- Cd3ZnSTe3 (Amm2, no. 38): DFT-HSE06 hole mass (harmonic mean over directions) 0.236 m_e
- MgPbSnS3 (P3m1): GLLB-SC hole mass (harmonic mean over directions) 0.270 m_e
- In2TlAl2Sb5 (Imm2, no. 44): DFT-r2SCAN (remark: doubtful: the gap is so narrow that the bands may be inverted) hole mass (harmonic mean over directions) 0.261 m_e
- Bi2In2S3O3 (P1): DFT-r2SCAN hole mass (harmonic mean over directions) 1.187 m_e, highest zone-centre vibration of the computed cell 543.5 cm⁻¹, energy of mixing from BiInO3 and BiInS3 in the R-3 structure 90.80 meV/atom